PBEsol on HSE06 geometries gives Be on In's site in bixbyite In2O3 (Ia-3) (charge 0, spin 1/2, on the In site with 6 O at a mean 2.19 Å, about C1 symmetry) (remark: a lower, rearranged state exists) a net spin on all the Be atoms of 0.00 electrons, a net spin on all the In atoms of -0.02 electrons and a net spin on all the O atoms of 1.02 electrons.